Calculations on Pm-3m Ti3InN(110) on I-43d Bi4Si3O12(110) with r2SCAN+rVV10 (remark: this method failed a lab check: work of separation) yield a work of separation of 3.62 J/m².
Calculations on the β-(Al0.75Ga0.25)2O3/β-Al1.5In0.25Ga0.25O3 interface, strained to β-AlGaO3 (−201) with a dielectric-dependent hybrid with spin–orbit coupling (remark: this method failed a lab check: barrier for holes) yield a hole barrier from the first layer into the second of -0.289 eV.
With r2SCAN+rVV10 with HSE06 band edges, we obtain for the barium hexafluorotitanate (01-12)/magnesium niobate (110) heterointerface, fit 2 a valence offset (film less substrate) of -2.37 eV and a conduction offset (film less substrate) of -0.913 eV.
Calculations on Fm-3m Rh(110) on P42/mnm MoO2(100) with r2SCAN+rVV10 yield a work of separation of 2.33 J/m², a shortest distance across of 1.95 Å and a contact potential of -1.74 eV.
Calculations on Mo3B2 (201) grown on thorium diselenide (101) with r2SCAN+rVV10 yield a shortest distance across of 2.12 Å and an interface dipole of -0.546 eV.
Calculations on Pnma GdScO3(001) on Pm-3m KMgF3(110), fit 2 with r2SCAN+rVV10 with HSE06 band edges (remark: 4f levels left out) yield a valence offset (film less substrate) of 3.79 eV and a conduction offset (film less substrate) of 0.276 eV.
Calculations on BiCuS2 (001) grown on barium zinc oxysulfide (010) with r2SCAN+rVV10 yield a work of separation of 0.769 J/m², a shortest distance across of 2.31 Å and an interface dipole of 0.776 eV.
With r2SCAN+rVV10, we obtain for Fm-3m Pb(111) on P63/mmc Sc2O2S(0001) (remark: this method failed a lab check: work of separation) a work of separation of 0.432 J/m².
With r2SCAN+rVV10, we obtain for LaGa2 (0001) grown on α-W (110) a work of separation of 3.72 J/m², a shortest distance across of 2.64 Å and a contact potential of -0.738 eV.
With r2SCAN+rVV10, we obtain for gold (111) grown on terbium phosphate (110) a shortest distance across of 2.43 Å and an interface dipole of 0.291 eV.
Calculations on Pnma Ni2Ge(001) on R-3m YOF(01-12), fit 2 with r2SCAN+rVV10 yield a shortest distance across of 1.88 Å and an interface dipole of 0.899 eV.
With r2SCAN+rVV10, we obtain for AlInAs2 (001) [zincblende (100)] grown on tin monoxide (001) a work of separation of 0.265 J/m², a shortest distance across of 3.40 Å and an interface dipole of 0.499 eV.